First-principles data

| crystal | system | functional | remark | energy cost of removal at the easiest site found, with any ligands abstracted from the surface [eV] |
|---|---|---|---|---|
| initially bare Al(110), after adsorbing 17.8 O per nm² | removal of one surface atom as Al(g), 0.90 nm² cell | rev-vdW-DF2//r²SCAN+rVV10 | not checked against measurements; a rebuilt layer, which a real surface needn't reach; an upper bound | 3.63 |
| Si(111) with a full top-site H termination (one H per top Si atom) after adsorbing 3.5 HCl per nm² | removal of one surface atom as SiCl3(g), 1.15 nm² cell | rev-vdW-DF2//r²SCAN+rVV10 | not checked against measurements; a rebuilt layer, which a real surface needn't reach; an upper bound | 3.05 |
| initially clean rutile TiO$_{2}$(110) with 3.5 O atoms per nm² each replaced by 2 Cl atoms | removal of one surface atom as TiCl4(g), 1.15 nm² cell | HSE06//r²SCAN+rVV10 | not checked against measurements; an upper bound; sensitive to the slab's thickness | 1.72 |
| HF-adsorbed β-Ga$_{2}$O$_{3}$(010) (rearranged, initially clean, 5.1 molecules/nm²) | removal of one surface atom as H2O(g), 1.37 nm² cell | HSE06//r²SCAN+rVV10 | not checked against measurements; a rebuilt layer, which a real surface needn't reach; an upper bound | 2.34 |